DFT results

| crystal | space group | functional | density of states within about 0.2 eV of the Fermi level [states/eV per atom] |
|---|---|---|---|
| TiNiCuAl | F-43m | AM05+SOC | 0.511 |